With HSE06 hybrid DFT, we obtain for Ag_Ti in anatase titanium dioxide (remark: less sure for a partly filled d or f shell; the host's gap is unsure) a transition level above valence band (+2/-1) of 1.41 eV, a transition level below conduction band (+2/-1) of 2.27 eV, a transition level above valence band (-1/-2) of 1.83 eV, a transition level below conduction band (-1/-2) of 1.85 eV, a transition level above valence band (-2/-3) of 2.63 eV and a transition level below conduction band (-2/-3) of 1.05 eV.